First-principles data

We ran hybrid DFT (HSE06) on orthorhombic CoFeB (space group Pnma) and found that its calculated band gap is 0.00 eV.
When BaAlCl5 (space group C2/c) is calculated with hybrid DFT (HSE06), the calculated band gap is 6.06 eV.
When trigonal CoRaIO₆ (space group P312) is calculated with hybrid DFT (HSE06), the calculated band gap is 3.96 eV.
When zinc-blende MgS is calculated with GW (G0W0 from r²SCAN), the calculated band gap is 5.55 eV.
When Cs2GeOS2 (space group C2/m) is calculated with hybrid DFT (HSE06), the calculated band gap is 4.09 eV.
When triclinic C₂₀H₁₅OPS₂ (space group P-1) is calculated with hybrid DFT (HSE06), the calculated band gap is 2.93 eV.
We ran r²SCAN+rVV10 on RbPBr3 (space group P-1) and found that its calculated band gap is 2.51 eV.
We ran r²SCAN+rVV10 on KMgAsSe3 (space group P21/m) and found that its calculated band gap is 1.26 eV.
When triclinic TlNpO₆Te (space group P1) is calculated with hybrid DFT (HSE06), the calculated band gap is 2.62 eV.
We ran DFT (r2SCAN) on SrNi2BiSb (space group P21/m) and found that its calculated band gap is 0.00 eV.
We ran hybrid DFT (HSE06) on BaSn2Sb2 (space group R-3m) and found that its calculated band gap is 0.00 eV.
When rhombohedral CoNiY₂O₆ (space group R-3) is calculated with hybrid DFT (HSE06), the calculated band gap is 1.77 eV.
We ran hybrid DFT (HSE06) on triclinic CuDy₂Ge₄O₁₂ (space group P-1) (remark: 4f levels left out) and found that its calculated band gap is 4.29 eV.
When monoclinic C₉H₁₀AgNO₂ (space group P2₁) is calculated with r²SCAN+rVV10, the calculated band gap is 3.74 eV.
We ran DFT (r2SCAN) on Cs2KNaH4 (space group P2/m) and found that its calculated band gap is 2.61 eV.
When LaAg2CuF8 (space group P-1) is calculated with r²SCAN+U, the calculated band gap is 0.00 eV.
When Ba(NH3)(BH4)2 (space group Pnma) is calculated with hybrid DFT (HSE06), the calculated band gap is 7.27 eV.
When cubic Gd₂SrO₄ (space group Fd-3m) is calculated with hybrid DFT (HSE06), the calculated band gap is 4.88 eV.
When monoclinic BaSnP₂O₈ (space group C2/m) is calculated with GW (G0W0 from r²SCAN), the calculated band gap is 7.35 eV. When it is measured, the optical gap is 3.65 eV (UV absorption edge, UV-Vis absorption).
When orthorhombic Cu₃Dy₂CsS₅ (space group Cmcm) is calculated with DFT (r2SCAN) (remark: 4f levels left out), the calculated band gap is 1.72 eV.
When tetragonal AlTiHf₂C (space group P4/mmm) is calculated with DFT (r2SCAN), the calculated band gap is 0.00 eV.
We ran DFT (r2SCAN) on tetragonal Sn₄AuPd₃Ba₂ (space group P-4m2) and found that its calculated band gap is 0.00 eV.
When monoclinic IrSnCa₂O₆ (space group P2₁/c) is calculated with hybrid DFT (HSE06), the calculated band gap is 1.68 eV.
When rhombohedral AgInS₂O₈ (space group R-3) is calculated with hybrid DFT (HSE06), the calculated band gap is 4.91 eV.